With RPBE//r²SCAN+rVV10, we obtain for the reaction Al(NMe2)3* → Al vacancy + Al(NMe2)3(g) at a top Al atom (originally bonded to 4 F and 2 O) on amorphous form of AlOF (after surface restructuring, in a cell of 1.39 nm²) (remark: not checked against measurements; a state may be metastable; one site of one small amorphous model) an E_des of the etch product of -0.44 eV.
With rev-vdW-DF2//r²SCAN+rVV10, we obtain for the reaction Mn(TMEDA)* + 2 Cl* → Mn vacancy + MnCl2(TMEDA)(g) (TMEDA = tetramethylethylenediamine) at a top Mn atom (originally bonded to 5 Cl) on MnCl2(10-14) (1.58 nm² cell) (remark: not checked against measurements) an E_des of the etch product of 1.88 eV.
With RPBE//r²SCAN+rVV10, we obtain for the reaction Ni* + 2 Cl* → Ni vacancy + NiCl2(g) at a top Ni atom (originally bonded to 5 Cl) on (10-14) NiCl2 surface (surface unit cell of 1.44 nm²) (remark: not checked against measurements) an E_des of the etch product of 1.39 eV.
Calculations on the reaction HfBr* + 3 Cl* → Hf vacancy + HfCl3Br(g) at a top Hf atom (originally bonded to 4 O and 3 Cl) on chlorinated monoclinic HfO2(-111), with 9.2 Cl per nm² (1.31 nm² cell) with r²SCAN+rVV10 (remark: not checked against measurements; includes the strain of a crowded layer; may include a rearrangement of the surface) yield an E_des of the etch product of 1.55 eV.
With rev-vdW-DF2//r²SCAN+rVV10, we obtain for the reaction AlI2* + F* → Al vacancy + AlFI2(g) at a top Al atom (originally bonded to 5 F) on α-AlF3(01-12) at its fivefold site (1.92 nm² cell) (remark: not checked against measurements; a state may be metastable) an E_des of the etch product of 3.21 eV.
With HSE06-D3(BJ)//r²SCAN+rVV10, we obtain for the reaction Ga(acac)* + 2 F* → Ga vacancy + GaF2(acac)(g) at a top Ga atom (originally bonded to 5 F) on amorphous form of GaF3 (surface unit cell of 1.39 nm²) (remark: not checked against measurements; one site of one small amorphous model) an E_des of the etch product of 2.66 eV.
With ωB97M-V//r²SCAN+rVV10, we obtain for the reaction Zn(hfac)2* → Zn vacancy + Zn(hfac)2(g) at a top Zn atom (originally bonded to 5 F) on ZnF2(110) (1.65 nm² cell) (remark: not checked against measurements; a state may be metastable; a structure isn't fully relaxed) an E_des of the etch product of 2.66 eV.
With RPBE//r²SCAN+rVV10, we obtain for the reaction Zr(NH2)4* → Zr vacancy + Zr(NH2)4(g) at a top Zr atom (originally bonded to 6 F) on β-ZrF4 (100) surface (surface unit cell of 1.54 nm²) (remark: not checked against measurements; a state may be metastable) an E_des of the etch product of 1.25 eV.
Calculations on the reaction Hf(CF3COO)4* + 4 H* (on O) → Hf vacancy holding 4 H + Hf(CF3COO)4(g) at a top Hf atom (originally bonded to 6 O) on bare m-HfO2(-111) surface (surface unit cell of 1.31 nm²) with HSE06-D3(BJ)//r²SCAN+rVV10 (remark: not checked against measurements; a state may be metastable) yield an E_des of the etch product of 6.60 eV.
Calculations on the reaction Hf(hfac)4* → Hf(hfac)4(g) at the added Hf atom (originally bonded to 6 F) on HfF4(100) with an extra HfF4 formula unit (surface unit cell of 1.52 nm²) with HSE06-D3(BJ)//r²SCAN+rVV10 (remark: not checked against measurements; crowded by its periodic images) yield an E_des of the etch product of 1.46 eV.
Calculations on the reaction Mg(CO)2* + 2 Cl* → Mg vacancy + MgCl2(CO)2(g) at a top Mg atom (originally bonded to 5 Cl) on (10-14) MgCl2 surface (surface unit cell of 1.56 nm²) with rev-vdW-DF2//r²SCAN+rVV10 (remark: not checked against measurements; a state may be metastable) yield an E_des of the etch product of 2.27 eV.
Calculations on the reaction Cu(PMe3)* + 2 Cl* → Cu vacancy + CuCl2(PMe3)(g) at a top Cu atom (originally bonded to 4 Cl) on CuCl2(001) (1.67 nm² cell) with RPBE//r²SCAN+rVV10 (remark: not checked against measurements; a lower magnetic state may exist; a state may be metastable; its electronic state is in doubt) yield an E_des of the etch product of 0.07 eV.
Calculations on the reaction Ga(CH3COO)3* → Ga vacancy + Ga(CH3COO)3(g) at a top Ga atom (originally bonded to 3 F and 2 O) on (010) surface of fluorinated β-Ga2O3, 11.6 F atoms/nm² (surface unit cell of 1.37 nm²) with r²SCAN+rVV10 (remark: not checked against measurements; a state may be metastable; the surface is metastable, as it has a lower form) yield an E_des of the etch product of 5.69 eV.
With RPBE//r²SCAN+rVV10, we obtain for the reaction Rh(HCOO)2* → Rh(HCOO)2(g) at the added Rh atom (originally bonded to 3 Rh) on (111) surface of rhodium with one adatom (surface unit cell of 1.55 nm²) (remark: not checked against measurements; its electronic state is in doubt; r2SCAN+rVV10's magnetism here may be an artefact) an E_des of the etch product of 2.17 eV.
With HSE06-D3(BJ)//r²SCAN+rVV10, we obtain for the reaction Hf(C2H5)2* + 2 F* → Hf vacancy + HfF2(C2H5)2(g) at a top Hf atom (originally bonded to 6 F) on amorphous HfF4 (1.39 nm² cell) (remark: not checked against measurements; one site of one small amorphous model) an E_des of the etch product of 2.91 eV.
Calculations on the reaction In(HCOO)* + 2 F* → In vacancy + InF2(HCOO)(g) at a top In atom (originally bonded to 6 F) on (01-12) InF3 surface (surface unit cell of 1.17 nm²) with RPBE//r²SCAN+rVV10 (remark: not checked against measurements) yield an E_des of the etch product of 3.20 eV.
With rev-vdW-DF2//r²SCAN+rVV10, we obtain for the reaction Ag(NMe2)* → Ag vacancy + Ag(NMe2)(g) at a top Ag atom (originally bonded to 4 Cl) on (100) AgCl surface (surface unit cell of 1.81 nm²) (remark: not checked against measurements; includes a rearrangement of the surface; the whole slab distorted, so it may not be the real surface) an E_des of the etch product of 2.68 eV.
With ωB97M-V//r²SCAN+rVV10, we obtain for the reaction La(hfac)* + 2 F* → La vacancy + LaF2(hfac)(g) at a top La atom (originally bonded to 9 F) on (0001) LaF3 surface (surface unit cell of 1.33 nm²) (remark: not checked against measurements) an E_des of the etch product of 6.32 eV.
With ωB97M-V//r²SCAN+rVV10, we obtain for the reaction Al(OH)* + 2 F* → Al vacancy + AlF2(OH)(g) at a top Al atom (originally bonded to 3 O and 3 F) on fluorinated (0001)-oriented alpha-phase Al2O3, fluorine areal density 15.3×10¹⁴ cm⁻² (surface unit cell of 1.37 nm²) (remark: not checked against measurements) an E_des of the etch product of 4.86 eV.
With HSE06-D3(BJ)//r²SCAN+rVV10, we obtain for the reaction Pd* + 2 Cl* → Pd vacancy + PdCl2(g) at a top Pd atom (originally bonded to 4 Cl) on α-PdCl2(110) (1.55 nm² cell) (remark: not checked against measurements; another spin state is close in energy) an E_des of the etch product of 5.58 eV.
Calculations on the reaction HfCl2* + 2 F* → Hf vacancy + HfF2Cl2(g) at a top Hf atom (originally bonded to 6 F) on amorphous form of HfOF2 (surface unit cell of 1.39 nm²) with HSE06-D3(BJ)//r²SCAN+rVV10 (remark: not checked against measurements; one site of one small amorphous model) yield an E_des of the etch product of 2.60 eV.
Calculations on the reaction CoH* + Cl* → Co vacancy + CoHCl(g) at a top Co atom (originally bonded to 5 Cl) on CoCl2(10-14) (1.49 nm² cell) with ωB97M-V//r²SCAN+rVV10 (remark: not checked against measurements; a structure isn't fully relaxed; another spin state is close in energy) yield an E_des of the etch product of 2.84 eV.
With RPBE//r²SCAN+rVV10, we obtain for the reaction Sc(acac)3* + 3 H* (on O) → Sc vacancy holding 3 H + Sc(acac)3(g) at a top Sc atom (originally bonded to 5 O) on adsorbate-free Sc2O3(111) (bixbyite) (surface unit cell of 1.67 nm²) (remark: not checked against measurements; a state may be metastable; the last uptake includes an O atom's return to its site) an E_des of the etch product of -0.30 eV.
With rev-vdW-DF2//r²SCAN+rVV10, we obtain for the reaction Sc(CH3)3* → Sc vacancy + Sc(CH3)3(g) at a top Sc atom (originally bonded to 5 F) on fivefold-coordinated site on ScF3(100) (surface unit cell of 1.62 nm²) (remark: not checked against measurements; the vacancy's form may be peculiar to r2SCAN+rVV10) an E_des of the etch product of 4.09 eV.